Computed values

- trigonal TiSn3SSe7 (P3m1, #156): PBEsol+DMFT long-time d-shell moment in the paramagnet (maximum over sites) 0.047 Bohr magnetons, largest unscreened (instantaneous) d-shell local moment 1.437 Bohr magnetons
- BaB2HfO6 (R-3): r²SCAN electron effective mass 1.19 m₀
- hexagonal K2HfH6 (P-62m, #189): BLYP cell volume per atom 13.2 Å3/atom
- tetragonal Ni6SiAs (P4/mmm, #123), at the lattice parameters of Ni6SiSb: PBEsol computed bandgap 0.00 eV
- PdAu4Sn (C2/m), +2.25% biaxial strain in the (010) plane: HSE06 N(E) within ~0.2 eV of E_F 0.272 states/eV per atom
- rhombohedral ordered In0.6Ga0.2Al0.2N (R3m, #160): SOGGA11-X computed bandgap 3.14 eV
- orthorhombic Ta2TiNi6Al3 (Immm, #71): PBEsol computed bandgap 0.00 eV
- rhombohedral SnGe2C (R3m, #160): r²SCAN+SOC N(E) within ~0.2 eV of E_F 0.043 states/eV per atom